Simulation summary

Formula, Symmetry, Case, Functional, Remark, Ordinary low-field Hall coefficient RH for B ∥ a at 295 K (negative for electrons) [×10⁻¹⁰ m³/C], "Ordinary RH at 295 K (H ∥ b, low-field limit, negative if electron-like) [×10⁻¹⁰ m³/C]", "Ordinary Hall coefficient R0 in the low-field limit (T = 295 K, H ∥ c, negative for electrons) [×10⁻¹⁰ m³/C]", Direction-averaged ordinary low-field Hall coefficient RH at 295 K (negative for electrons) [×10⁻¹⁰ m³/C]
CaCuSn, Imm2, "r2SCAN structure, axes a < c < b", LAK + Boltzmann transport with a constant relaxation time, the same calculation in r2SCAN missed its lab check on Hall coefficients for a constant mean free path; so anisotropic that a polycrystal's value can lie far from the mean, 6.91, 13.0, 5.71, 8.54